| Compound | System | Theory | Remark | Eel(doublet) − Eel(quartet) [eV] |
|---|---|---|---|---|
| gaseous CoCp(SMe2)⁺ | quartet, cation of: (cyclopentadienyl)(dimethyl sulfide)cobalt | ωB97M-V//ωB97X-D3(BJ) | the doublet is spin-contaminated, so the true gap may differ much | 0.50 |